Task: estimate the DFT-PBE result for a theta-aluminum(III) oxide(110) slab (5.7 Å slab).
Answer: calculated band gap 3.9 eV
In experiments on bulk Al2O3 (θ, C2/m), the band gap is 7.4 eV.

Q: What does PBE0@PBE give for a nanosheet of ordered In0.5Ga0.5Se (Cm, monoclinic) (2L)?
A: The calculated band gap is 2.5 eV.